DFT-PBE predicts that the (111) surface of L12 Fe3Ga (space group Pm-3m) (4.2 Å film) has an average distance from each atom to its closest neighbor of 2.457 Å, a vertical distance between the film's topmost and bottommost nuclei of 2.728 Å and a separation of the closest pair of atoms of 2.400 Å.
DFT-PBE predicts that the (11-20) surface of NiAs-type ZrTe (space group P63/mmc) (3.7 Å film) has an average distance from each atom to its closest neighbor of 2.934 Å, a vertical distance between the film's topmost and bottommost nuclei of 2.884 Å and a separation of the closest pair of atoms of 2.934 Å.
DFT-PBEsol predicts that a CoNiCu(110) slab (space group Imm2) (slab thickness = 10.1 Å) has an average distance from each atom to its closest neighbor of 2.414 Å, a vertical distance between the film's topmost and bottommost nuclei of 8.211 Å and a separation of the closest pair of atoms of 2.350 Å.
DFT (LDA) predicts that a KScO2(11-20) slab (space group R-3m) (slab thickness = 4.8 Å) has an average distance from each atom to its closest neighbor of 2.172 Å, a vertical distance between the film's topmost and bottommost nuclei of 3.710 Å and a separation of the closest pair of atoms of 1.961 Å.
PBE+D3(BJ) gives a 2D slab of 1T-titanium(IV) selenide (2-layer stack) an average distance from each atom to its closest neighbor of 2.543 Å, a vertical distance between the top and bottom atoms of 9.065 Å and a mean layer spacing of 5.933 Å.
DFT-PBEsol predicts that a TaRu(11-20) slab (space group R-3m) (slab thickness = 7.3 Å) has an average distance from each atom to its closest neighbor of 2.633 Å, a vertical distance between the film's topmost and bottommost nuclei of 5.739 Å and a separation of the closest pair of atoms of 2.559 Å.
DFT-PBE predicts that the (001) surface of marcasite FeTe2 (space group Pnnm) (5.8 Å film) (remark: doubtful) has an average distance from each atom to its closest neighbor of 2.404 Å, a vertical distance between the film's topmost and bottommost nuclei of 3.867 Å and a separation of the closest pair of atoms of 2.356 Å.
PBE+D3(BJ) gives a 2D slab of ordered BiSbS1.5Te1.5 (space group Cm) (thickness 1 layer) an average distance from each atom to its closest neighbor of 2.818 Å, a vertical distance between the top and bottom atoms of 7.271 Å, an a of 4.122 Å and a unit-cell parameter b of 7.132 Å.
DFT-PBEsol predicts that the (010) surface of HfTiO4 (space group P21212) (10.2 Å film) has an average distance from each atom to its closest neighbor of 1.890 Å, a vertical distance between the film's topmost and bottommost nuclei of 9.287 Å and a separation of the closest pair of atoms of 1.796 Å.
DFT-PBEsol predicts that a CoAgAl2(110) slab (space group P4/mmm) (slab thickness = 6.1 Å) has an average distance from each atom to its closest neighbor of 2.515 Å, a vertical distance between the film's topmost and bottommost nuclei of 4.143 Å and a separation of the closest pair of atoms of 2.373 Å.
PBE+D3(BJ) predicts that a 2D slab of Sb2SeTe2 (space group R3m) (2-layer stack) has an average distance from each atom to its closest neighbor of 2.951 Å, a vertical distance between the top and bottom atoms of 17.04 Å and a mean layer spacing of 9.785 Å.
DFT-PBEsol gives the (0001) surface plane of heazlewoodite (nickel subsulphide) (slab thickness = 4.7 Å) an average distance from each atom to its closest neighbor of 2.161 Å, a vertical distance between the film's topmost and bottommost nuclei of 3.799 Å and a separation of the closest pair of atoms of 2.149 Å.
DFT-PBEsol gives the (10-10) surface of hcp Sc (space group P63/mmc) (11.4 Å film) an average distance from each atom to its closest neighbor of 3.109 Å, a vertical distance between the film's topmost and bottommost nuclei of 9.322 Å and a separation of the closest pair of atoms of 3.056 Å.
DFT-PBE gives a NiCu2(111) slab (space group Fm-3m) (slab thickness = 9.5 Å) an average distance from each atom to its closest neighbor of 2.344 Å, a vertical distance between the film's topmost and bottommost nuclei of 7.363 Å and a separation of the closest pair of atoms of 2.287 Å.
DFT-PBE predicts that the (11-20) surface of Ga2Al2Sb3As (space group R3m) (4.3 Å film) has an average distance from each atom to its closest neighbor of 2.565 Å, a vertical distance between the film's topmost and bottommost nuclei of 2.866 Å and a separation of the closest pair of atoms of 2.434 Å.
DFT-PBEsol predicts that a Si4C(100) slab (space group I-4m2) (slab thickness = 3.5 Å) has an average distance from each atom to its closest neighbor of 2.028 Å, a vertical distance between the film's topmost and bottommost nuclei of 5.137 Å and a separation of the closest pair of atoms of 1.823 Å.
DFT-PBEsol predicts that an ordered Ta0.5Nb0.5Al3(010) slab (space group C2/m) (slab thickness = 9.6 Å) has an average distance from each atom to its closest neighbor of 2.692 Å, a vertical distance between the film's topmost and bottommost nuclei of 7.715 Å and a separation of the closest pair of atoms of 2.644 Å.
PBE+D3(BJ) gives a 2D slab of ordered W0.25Mo0.75S2 (space group Cm) (thickness 1 layer) an average distance from each atom to its closest neighbor of 2.403 Å, a vertical distance between the top and bottom atoms of 3.146 Å, an a of 3.154 Å and a unit-cell parameter b of 10.93 Å.
DFT-PBEsol predicts that a KC(100) slab (space group Immm) (slab thickness = 4.7 Å) has an average distance from each atom to its closest neighbor of 2.074 Å, a vertical distance between the film's topmost and bottommost nuclei of 2.273 Å and a separation of the closest pair of atoms of 1.265 Å.
PBE+D3(BJ) gives a 2D slab of BiSbTe3 (space group R3m) (2-layer stack) an average distance from each atom to its closest neighbor of 3.056 Å, a vertical distance between the top and bottom atoms of 17.54 Å and a mean layer spacing of 10.07 Å.
DFT-PBEsol predicts that a TiNbSi4(110) slab (space group F222) (slab thickness = 8.3 Å) has an average distance from each atom to its closest neighbor of 2.493 Å, a vertical distance between the film's topmost and bottommost nuclei of 7.470 Å and a separation of the closest pair of atoms of 2.432 Å.
rev-vdW-DF2 predicts that a 2D slab of NiP2SnSe6 (space group C2) (thickness 1 layer) has an average distance from each atom to its closest neighbor of 2.351 Å, a vertical distance between the top and bottom atoms of 3.436 Å and an a of 6.495 Å.
DFT-PBE gives a rutile vanadium(IV) oxide(001) slab (slab thickness = 5.7 Å) an average distance from each atom to its closest neighbor of 1.778 Å, a vertical distance between the film's topmost and bottommost nuclei of 4.483 Å and a separation of the closest pair of atoms of 1.745 Å.
DFT (LDA) gives the (100) surface of Al3PAs2 (space group I-4m2) (3.9 Å film) an average distance from each atom to its closest neighbor of 2.338 Å and a separation of the closest pair of atoms of 2.278 Å.